| formula | case | functional | remark | smallest bonded Si–N distance [Å] | largest bonded Si–N distance [Å] | surface–adsorbate Si–F bond length [Å] |
|---|---|---|---|---|---|---|
| pristine β-Si3N4(0001) | surface Si atom (bonded to 3 N, and to F of the adsorbate; 0.2 Å below the adsorbate-free surface's top heavy atom; one of 3 alike) beside reacted NF3 (split into N (on N) and 3 × F (on Si)), 0.67 nm⁻² coverage | r2SCAN+rVV10 | the surface is metastable, as it has a lower form; other products may be lower | 1.70 | 1.73 | 1.57 |